When holes in double perovskite Sr₂CaUO₆ is calculated with r2SCAN with spin–orbit coupling, the thermopower S with 1e+18 carriers/cm³ at room temperature is 688 μV/K, the thermopower S with 1e+19 carriers/cm³ at room temperature is 490 μV/K, the thermopower S with 1e+20 carriers/cm³ at room temperature is 296 μV/K and the thermopower S with 1e+21 carriers/cm³ at room temperature is 122 μV/K. When holes in 6R-CaGe₂ is calculated with r2SCAN with spin–orbit coupling (remark: The undoped crystal's own electrons and holes change the coefficient by 10 μV/K or more up to 10²⁰ per cm³ at 300 K, up to 10²⁰ at 600 K and up to 10²⁰ at 900 K, and the second set's often at heavier doping and lower temperature too. Those values, of which some even have their sign reversed, hang on the overlap, and on giving electrons and holes the same relaxation time. r2SCAN can close a real gap. HSE06 gives these bands no gap), the thermopower S with 1e+18 carriers/cm³ at room temperature is -45 μV/K, the thermopower S with 1e+19 carriers/cm³ at room temperature is -45 μV/K, the thermopower S with 1e+20 carriers/cm³ at room temperature is -40 μV/K and the thermopower S with 1e+21 carriers/cm³ at room temperature is 11 μV/K.